First-principles data

We ran PBEsol on CdAg [P4/mmm] (remark: doubtful: the cell and its end members may not have kept one structure) and found that its ΔH_mix from the Fm-3m end members Cd and Ag is -85.52 meV per atom.